{"compound": "hexagonal Ga3Ta5B", "space_group": "P6_3/mcm", "method": "r2SCAN, from the optical spectrum", "plasma energy of the free electrons [eV]": 2.86}
{"compound": "Sm3CuGeS7", "space_group": "P63", "method": "r2SCAN meta-GGA", "remark": "4f moments left out", "net magnetic moment [μB per atom]": 0.0}
{"compound": "Sc5Zr5Ga6", "space_group": "Amm2", "method": "r2SCAN meta-GGA", "shear modulus [GPa]": 68, "Young's modulus [GPa]": 166}
{"compound": "hexagonal PbZr2N", "space_group": "P6_3/mmc", "method": "r2SCAN meta-GGA", "formation energy [eV per atom]": -1.1}
{"compound": "chalcopyrite BeGeP2", "system": "temperature: 300, bands: hse06, carriers: holes, doping: 19", "method": "strained cells' levels (r2SCAN, without spin-orbit coupling)", "holes' deformation potential [eV]": 2.2}
{"compound": "cubic Pt2CuSe4", "space_group": "Fd-3m", "method": "r2SCAN+rVV10", "density [g/cm³]": 9.01, "energy above competing phases [meV/atom]": 45, "cohesive energy [eV/atom]": 4.22, "states at Fermi level [per eV per atom]": 0.56}
{"compound": "rhombohedral La5S4Br", "space_group": "R-3m", "method": "r2SCAN meta-GGA", "distance of the first peak above the first inflection [eV]": 2.6}
{"compound": "orthorhombic Ta2LaKO7", "space_group": "Amm2", "method": "r2SCAN meta-GGA", "bulk modulus [GPa]": 82}
{"compound": "tetragonal AuPt2Mn", "space_group": "P4/mmm", "method": "r2SCAN meta-GGA", "formation energy [eV per atom]": -0.4}
{"compound": "monoclinic CaGeTe2", "space_group": "Pm", "method": "r2SCAN meta-GGA", "shear modulus [GPa]": 18, "Young's modulus [GPa]": 46}
{"compound": "tetragonal Al2MgGeN4", "space_group": "I-42m", "system": "temperature: 300, bands: hse06, doping: 19", "method": "Boltzmann transport at a constant relaxation time (r2SCAN's bands fitted to HSE06's, with spin-orbit coupling)", "Seebeck coefficient with 10¹⁹ electrons per cm³ at 300 K from the bands alone [μV/K]": -257, "conductivity mass with 10¹⁹ electrons per cm³ at 300 K [mₑ]": 0.37, "complexity factor with 10¹⁹ electrons per cm³ at 300 K": 2.7, "peak power factor with electrons at 300 K for 10 fs [μW/(cm K²)]": 9.7, "peak power factor with electrons at 300 K for 10 fs along the best axis [μW/(cm K²)]": 11.5, "ratio of the best axis's peak power factor with electrons at 300 K to the worst axis's at that doping": 1.3}
{"compound": "tetragonal V2SiO5", "space_group": "I4_1/amd", "method": "r2SCAN with the gap of HSE06, with independent particles", "film's extinction coefficient k at 193 nm": 0.59, "film's refractive index n at 193 nm": 1.93}